DFT results

Calculations on Pd2CuSn4 (R-3m) (at 2 GPa) with DFT-r2SCAN yield a density of states within about 0.2 eV of the Fermi level of 0.341 states/eV per atom.